Calculated properties

[vdW-DF-C09] monoclinic NbVNi6 in C2/m, -1% uniaxial deformation along [001]: volume = 11.4 Å³/atom
[GFN1-xTB (tight binding)] Pb7SeTe6 in C2/m, +0.8% biaxial strain in the (001) plane: volume = 29.6 Å³/atom
[MACE-MPA-0 (machine-learned potential)] tetragonal TaP2SbO10 in P4mm: volume = 15.4 Å³/atom
[DFT (PBEsol)] HfMoFe2Sb2 in R3m, +1.5% biaxial strain in the (0001) plane: volume = 17.4 Å³/atom
[PET-MAD-S 1.6 (machine-learned potential)] rhombohedral SrMgSe2 in R-3m, (0001) plane strained biaxially by -1.5%: volume = 24.8 Å³/atom
[PET-OMat-S (machine-learned potential)] tetragonal FeCo2Ni in P4/mmm, -2% uniaxial deformation along [100]: volume = 11.0 Å³/atom
[RPBE] rhombohedral LiAgF2 in R-3m, -3% uniaxial deformation along [1-100]: volume = 13.4 Å³/atom
[DFT (PBEsol)] Ir3PdFe3 in R3: volume = 13.1 Å³/atom